Task: estimate the r2SCAN+rVV10 result for tetragonal Sc4SbTe3 (space group I4/mmm).
Answer: G-modulus 37 GPa and Young modulus 94 GPa

Q: What does r²SCAN give for Ti3ZnN (space group Pm-3m)?
A: The compression modulus is 174 GPa.

Task: estimate the r²SCAN result for monoclinic Ni3Ca4C5(100) (space group C2/m) (nonmagnetic calculation).
Answer: surface energy 1.06 J m-2

Q: What does r²SCAN give for cubic Th3YAs4 (space group Pm-3m)?
A: The atomic volume is 26.7 Å3/atom.

Q: What does r2SCAN+U+rVV10 give for triclinic Cu5Na2Si4O14 (space group P-1) (remark: the magnetic order is undecided)?
A: The net magnetic moment μ is 0.12 μB per atom.

Task: estimate the r²SCAN result for rhombohedral Al2CS (space group R-3m).
Answer: compression modulus 43 GPa

When SbSI (Pnma) is measured, the density is 5.33 g/cm³ (308 K, X-ray).
Task: estimate the r2SCAN+rVV10 result for paraelectric SbSI (space group Pnma).
Answer: D_calc 5.17 g/cc, energy relative to the most stable decomposition products -39 meV atom⁻¹ and atomisation energy per atom 2.82 eV/atom

Q: What does r2SCAN+U give for Ba2Cr2Ti4O13 (space group C2/m)?
A: The compression modulus is 142 GPa.